Simulation summary

maricite-type AgMnVO4 (element: Mn) was studied in PBEsol+U+V (U and V by linear response), where its band gap by PBEsol+U+V equals 2.06 eV.